DFT results

Task: estimate the BEEF-vdW result for Pb2CdSnS4 (P4mm) (+0.5% biaxial strain in the (001) plane).
Answer: energy relative to the unstrained structure 0.386 meV/atom and half-trace of the in-plane stress tensor (compression negative) 0.572 GPa

Q: What does MACE-MPA-0 (machine-learned potential) give for NiCoCr₄B₄ (Pmmm) ((100) biaxial strain, ε = +1%)?
A: The energy relative to the unstrained structure is 2.500 meV/atom and the half-trace of the in-plane stress tensor (compression negative) is 4.495 GPa.

Q: What does MACE-MPA-0 (machine-learned potential) give for In₂Au₅Cu (Pmm2) ((010) biaxial strain, ε = -1%)?
A: The energy relative to the unstrained structure is 0.682 meV/atom and the half-trace of the in-plane stress tensor (compression negative) is -0.567 GPa.

Q: What does PET-OMat-S (machine-learned potential) give for UCoAl (P-62m) (+2.25% biaxial strain in the (0001) plane, other dimensions held)?
A: The energy relative to the unstrained structure is 11.67 meV/atom and the half-trace of the in-plane stress tensor (compression negative) is 4.782 GPa.

Task: estimate the SevenNet-0 (machine-learned potential) result for ordered Ag₂CdSi₀.₅Ge₀.₅S₄ (Pm) ((001) biaxial strain, ε = +1%).
Answer: energy relative to the unstrained structure 0.804 meV/atom and half-trace of the in-plane stress tensor (compression negative) 0.562 GPa

Q: What does PET-OMat-S (machine-learned potential) give for 1T-PdSe2 (P-3m1) (+2% uniaxial strain along [1-100], other dimensions held)?
A: The energy relative to the unstrained structure is 2.995 meV/atom and the uniaxial stress (+ tensile, − compressive) is 2.298 GPa.

Task: estimate the MEAM (force field) result for CoFeMn₂ (Amm2) ((001) biaxial strain, ε = +0.5%).
Answer: energy relative to the unstrained structure 0.414 meV/atom and half-trace of the in-plane stress tensor (compression negative) 1.083 GPa

Task: estimate the PET-OMAD-S (machine-learned potential) result for Mo₈Cu (I4/mmm) (uniaxially strained by +1.5% along [110], zero transverse strain).
Answer: energy relative to the unstrained structure 3.242 meV/atom and uniaxial stress (+ tensile, − compressive) 4.571 GPa